First-principles data

| Crystal | Symmetry | Case | Functional | Conduction-band effective mass [m_0] |
|---|---|---|---|---|
| TiCl2 | R3m | sheet, 4 layers | r2SCAN+rVV10 | 1.36 |